Calculated properties

We ran r2SCAN+U on MgMoF6 (R-3) and found that its dE_g/dP is 35.9 meV/GPa, its calculated change in band gap per unit volumetric strain is -0.62 eV, its d ln M/d ln V is 0.00 and its modulus of hydrostatic compression is 17.2 GPa.
We ran r2SCAN+rVV10 shifted to the HSE06 gap on C16H18BrNO4 (P21) and found that its refractive index at 589 nm for light polarized at 20° to a is 1.67, its refractive index along the b axis at 589 nm is 1.67 and its principal refractive index at 589 nm (axis inclined 29° to c) is 1.90.
We ran r2SCAN+U on Mn4(PO4)3 (Cc) and found that its elastic constant C46 is 2.7 GPa.
When Sr2Sb2O2Te3 (C2/m) is calculated with r2SCAN+rVV10 shifted to the HSE06 gap, the refractive index along the b axis at 589 nm is 3.99, the principal refractive index at 589 nm (axis inclined 7° to c) is 2.63 and the n (λ = 589 nm, E nearly ⊥ bc) is 5.23.
When HfAu5 (Cmmm) is calculated with r2SCAN, the bandgap calculated with spin–orbit coupling (SOC) is 0.00 eV.
We ran r2SCAN on Ba2Pd2Ag15 (R-3m) and found that its ρλ along the worst axis is 22.0 ×10⁻¹⁶ Ω m².
When BaCaAg10 (Pmmm) is calculated with r2SCAN, the plasma energy ħω_p is 5.10 eV, the root-mean-square Fermi velocity is 7.72 ×10⁵ m/s, the electrical resistivity times electron MFP is 15.6 ×10⁻¹⁶ Ω m², the smallest intraband plasma frequency is 4.20 eV, the largest principal plasma frequency is 6.53 eV and the ρ × λ (best axis) is 10.6 ×10⁻¹⁶ Ω m².
When Cs2SnPo3 (C2/m) is calculated with r2SCAN+rVV10, the n(Po 6p) per atom summed over filled states is 4.6 and the occupied Po 6p band centre relative to the VBM is -1.38 eV.
We ran r2SCAN+rVV10 on Ge3F8 (P21/c) and found that its elastic constant C44 is 24.7 GPa, its elastic constant C55 is 19.5 GPa, its elastic constant C66 is 14.5 GPa, its elastic constant C15 is 0.6 GPa, its elastic constant C25 is 0.5 GPa and its elastic constant C35 is 8.6 GPa.
When TiPdP (P-62m) is calculated with r2SCAN, the Js is 0.17 T and the spin polarization at the Fermi level is 32 %.
We ran r2SCAN+rVV10 on Sr7Sb3N2 (I4/mmm) and found that its interband ε2 at 3 eV is 6.2 and its interband ε2 at 5 eV is 6.9.
We ran HSE06 on ordered Ba0.25Sr0.75SnO3 (Pm) and found that its calculated E_gap is 3.29 eV.